Calculated properties

DFT (PBEsol) gives a (110) film of PdCd (about 11 Å thick, with Zn for the outermost Cd) an avg. NN distance rNN of 2.693 Å, a thickness t measured between outermost atomic centres of 8.140 Å and a first-neighbor distance from a substitutional site to the film's host atoms of 2.635 Å.